{"compound": "Si3N4(0001) (β phase, NH2: 6.0 nm⁻², NH: 6.0 nm⁻²)", "system": "surface N atom (bonded to H and Si, and to W of the adsorbate; accepting an H bond from N, donating an H bond to N; level with the adsorbate-free surface's top heavy atom) beside the adsorbed product of the step N-H* + W(NtBu)2(NMe2)2 → N-W(NtBu)2(NMe2)* + HNMe2, at a coverage of 0.67/nm²", "method": "r2SCAN ΔSCF on r2SCAN+rVV10 geometries", "remark": "its lab check passed, but had no case like this; the product may have lower forms", "N 1s BE (vs. E_vac of the adsorbate-free surface, one-point calibration to experiment) [eV]": 400.90, "N 1s binding energy shift relative to the substrate peak [eV]": 0.49, "N 1s initial-state shift vs. the substrate line [eV]": 0.64, "final-state relaxation term in BE(N 1s) − BE(substrate N 1s) [eV]": -0.15}
{"compound": "amorphous SiO2 with 4.1 OH per nm²", "system": "N atom (in a molecule with no bond to the surface; bonded to 2 H and C; accepting an H bond from O) of intact adsorbed aniline, coverage 0.69 per nm²", "method": "HSE06 ΔSCF on r2SCAN+rVV10 geometries", "remark": "its lab check passed, but had no case like this; one small patch, and a learned potential made the glass; the surface is metastable, as it has a lower form", "N 1s BE (vs. E_vac of the adsorbate-free surface, one-point calibration to experiment) [eV]": 405.30}